With DFT (r2SCAN), we obtain for an O atom (bonded to 2 Ga and 1 Zn; 3.10 Å from the defect) at interstitial H (charge +1; as a hydroxyl; nearest metals Ga at 2.3 Å, Zn at 2.5 Å, Zn at 2.7 Å, In at 2.8 Å and In at 3.5 Å) in a-InGaZnO4 cooled at a rate of 270 × 10¹² K/s (remark: not checked against measurements; a learned potential made the glass; includes a lasting rearrangement of the glass; without the cell's charged background, about 0.2 eV higher per unit of positive charge; with the core hole its sign may differ) an initial-state O 1s core-level binding energy shift relative to the O average in the defect-free film of 0.09 eV and an initial-state O 1s core-level binding energy shift relative to the same atom in the defect-free structure of 0.00 eV.
With DFT (r2SCAN), we obtain for an O atom (bonded to 3 Ga; 3.15 Å from the defect) at an O vacancy (charge 0; the missing O was bonded to 3 Ga; nearest metals Ga at 1.1 Å, Ga at 1.7 Å, Ga at 2.6 Å, Ga at 3.1 Å and Ga at 3.5 Å) in a-Ga2O3 (remark: not checked against measurements; a learned potential made the glass; with the core hole its sign may differ) an initial-state O 1s core-level binding energy shift relative to the O average in the defect-free film of 0.64 eV and an initial-state O 1s core-level binding energy shift relative to the same atom in the defect-free structure of -0.11 eV.
With DFT (r2SCAN), we obtain for an O atom (bonded to 3 In; 3.44 Å from the defect) at an O vacancy (charge 0; the missing O was bonded to 1 In, 1 Ga and 1 Zn; nearest metals Ga at 1.5 Å, In at 1.9 Å, Zn at 2.5 Å, Ga at 3.4 Å and Zn at 3.5 Å) in a-In–Ga–Zn–O with cation ratio In:Ga:Zn = 2:1:1 (remark: not checked against measurements; a learned potential made the glass; with the core hole its sign may differ) an initial-state O 1s core-level binding energy shift relative to the O average in the defect-free film of -0.61 eV and an initial-state O 1s core-level binding energy shift relative to the same atom in the defect-free structure of -0.09 eV.
Calculations on an O atom (bonded to 4 In; 2.70 Å from the defect) at interstitial H (charge -1; as H on metal; nearest metals In at 1.8 Å, In at 1.9 Å, Zn at 2.9 Å, In at 3.0 Å and Zn at 3.4 Å) in a-InZnO (In:Zn = 2:1) with DFT (r2SCAN) (remark: not checked against measurements; a learned potential made the glass; usually not the lowest form at this charge; without the cell's charged background, about 0.2 eV higher per unit of positive charge; with the core hole its sign may differ) yield an initial-state O 1s core-level binding energy shift relative to the O average in the defect-free film of 0.25 eV and an initial-state O 1s core-level binding energy shift relative to the same atom in the defect-free structure of -0.02 eV.
With DFT (r2SCAN), we obtain for an O atom (bonded to 1 In and 3 Zn; 3.06 Å from the defect) at an O vacancy (charge 0; the missing O was bonded to 2 In, 1 Ga and 1 Zn; nearest metals Ga at 1.5 Å, In at 1.9 Å, Zn at 2.0 Å, In at 2.6 Å and Ga at 3.0 Å) in a-In–Ga–Zn–O with cation ratio In:Ga:Zn = 3:1:2 (remark: not checked against measurements; a learned potential made the glass; with the core hole its sign may differ) an initial-state O 1s core-level binding energy shift relative to the O average in the defect-free film of -0.27 eV and an initial-state O 1s core-level binding energy shift relative to the same atom in the defect-free structure of -0.04 eV.
Calculations on an O atom (bonded to 3 In and 1 Zn; 2.89 Å from the defect) at interstitial H (charge +1; as a hydroxyl; nearest metals Zn at 2.5 Å, Zn at 2.7 Å, Ga at 2.8 Å, In at 2.8 Å and In at 2.9 Å) in a-In–Ga–Zn–O with cation ratio In:Ga:Zn = 2:2:1 with DFT (r2SCAN) (remark: not checked against measurements; a learned potential made the glass; without the cell's charged background, about 0.2 eV higher per unit of positive charge; with the core hole its sign may differ) yield an initial-state O 1s core-level binding energy shift relative to the O average in the defect-free film of 0.40 eV and an initial-state O 1s core-level binding energy shift relative to the same atom in the defect-free structure of 0.07 eV.
With DFT (r2SCAN), we obtain for an O atom (bonded to 1 In, 1 Ga and 2 Zn; 3.80 Å from the defect) at interstitial H (charge -1; as a hydroxyl; nearest metals In at 2.5 Å, In at 2.6 Å, In at 2.6 Å, In at 2.7 Å and Zn at 3.4 Å) in a-In–Ga–Zn–O with cation ratio In:Ga:Zn = 5:1:3 (remark: not checked against measurements; a learned potential made the glass; it may ionize in a larger cell; metals trap two of the electrons, and in HSE06 such forms are almost never as stable as charge +1; includes a lasting rearrangement of the glass; without the cell's charged background, about 0.2 eV higher per unit of positive charge; with the core hole its sign may differ) an initial-state O 1s core-level binding energy shift relative to the O average in the defect-free film of -0.01 eV and an initial-state O 1s core-level binding energy shift relative to the same atom in the defect-free structure of 0.30 eV.
With DFT (r2SCAN), we obtain for an O atom (bonded to 2 In, 1 Ga and 1 Zn; 2.82 Å from the defect) at an O vacancy holding one H (charge +1; as H on metal; the missing O was bonded to 1 In, 2 Ga and 1 Zn; nearest metals Ga at 1.8 Å, In at 2.0 Å, Ga at 2.5 Å, Zn at 2.6 Å and Ga at 3.7 Å) in amorphous In-Ga-Zn oxide (In:Ga:Zn = 1:2:1) (remark: not checked against measurements; a learned potential made the glass; without the cell's charged background, about 0.2 eV higher per unit of positive charge; with the core hole its sign may differ) an initial-state O 1s core-level binding energy shift relative to the O average in the defect-free film of 0.48 eV and an initial-state O 1s core-level binding energy shift relative to the same atom in the defect-free structure of 0.25 eV.
Calculations on an O atom (of a hydroxyl; neighbours In at 2.23 Å (which has 6 O), In at 2.28 Å (6 O), In at 2.29 Å (6 O); H at 0.986 Å; 0.99 Å from the defect) at interstitial H (charge +1; as a hydroxyl; nearest metals In at 2.9 Å, In at 2.9 Å, In at 2.9 Å, In at 3.1 Å and In at 3.1 Å) in a-In2O3 with DFT (r2SCAN) (remark: not checked against measurements; a learned potential made the glass; without the cell's charged background, about 0.2 eV higher per unit of positive charge; with the core hole its sign may differ) yield an initial-state O 1s core-level binding energy shift relative to the O average in the defect-free film of 1.18 eV and an initial-state O 1s core-level binding energy shift relative to the same atom in the defect-free structure of 1.38 eV.
With DFT (r2SCAN), we obtain for an O atom (bonded to 1 In, 1 Ga and 2 Zn; 3.50 Å from the defect) at interstitial H (charge -1; as a hydroxyl; nearest metals Zn at 2.4 Å, Zn at 2.6 Å, Zn at 2.6 Å, Ga at 2.7 Å and In at 2.7 Å) in a-In–Ga–Zn–O with cation ratio In:Ga:Zn = 1:1:4 (remark: not checked against measurements; a learned potential made the glass; the structure isn't a minimum in HSE06; it may ionize in a larger cell; metals trap two of the electrons, and in HSE06 such forms are almost never as stable as charge +1; without the cell's charged background, about 0.2 eV higher per unit of positive charge; with the core hole its sign may differ) an initial-state O 1s core-level binding energy shift relative to the O average in the defect-free film of 0.62 eV and an initial-state O 1s core-level binding energy shift relative to the same atom in the defect-free structure of 0.25 eV.
Calculations on an O atom (of a hydroxyl; neighbours Ga at 1.95 Å (which has 3 O), In at 2.15 Å (6 O); H at 0.988 Å; 0.99 Å from the defect) at interstitial H (charge -1; as a hydroxyl; nearest metals Ga at 2.4 Å, In at 2.7 Å, In at 2.8 Å, Ga at 3.1 Å and Zn at 3.4 Å) in a-In–Ga–Zn–O with cation ratio In:Ga:Zn = 1:3:2 with DFT (r2SCAN) (remark: not checked against measurements; a learned potential made the glass; metals trap two of the electrons, and in HSE06 such forms are almost never as stable as charge +1; without the cell's charged background, about 0.2 eV higher per unit of positive charge; with the core hole its sign may differ) yield an initial-state O 1s core-level binding energy shift relative to the O average in the defect-free film of 0.30 eV and an initial-state O 1s core-level binding energy shift relative to the same atom in the defect-free structure of 0.75 eV.
Calculations on an O atom (bonded to 2 In and 2 Zn; 3.94 Å from the defect) at interstitial H (charge -1; as H on metal; nearest metals Zn at 1.7 Å, In at 1.9 Å, Zn at 2.5 Å, Ga at 3.0 Å and In at 3.1 Å) in a-In–Ga–Zn–O with cation ratio In:Ga:Zn = 3:1:1 with DFT (r2SCAN) (remark: not checked against measurements; a learned potential made the glass; usually not the lowest form at this charge; without the cell's charged background, about 0.2 eV higher per unit of positive charge; with the core hole its sign may differ) yield an initial-state O 1s core-level binding energy shift relative to the O average in the defect-free film of -0.07 eV and an initial-state O 1s core-level binding energy shift relative to the same atom in the defect-free structure of -0.07 eV.
Calculations on an O atom (bonded to 1 In, 1 Ga and 2 Zn; 3.00 Å from the defect) at an O vacancy (charge +2; the missing O was bonded to 1 In, 1 Ga and 1 Zn; nearest metals Zn at 2.0 Å, Ga at 2.5 Å, In at 2.5 Å, Zn at 3.2 Å and Ga at 3.6 Å) in a-In–Ga–Zn–O with cation ratio In:Ga:Zn = 4:2:3 with DFT (r2SCAN) (remark: not checked against measurements; a learned potential made the glass; without the cell's charged background, about 0.2 eV higher per unit of positive charge; with the core hole its sign may differ) yield an initial-state O 1s core-level binding energy shift relative to the O average in the defect-free film of 0.11 eV and an initial-state O 1s core-level binding energy shift relative to the same atom in the defect-free structure of 0.24 eV.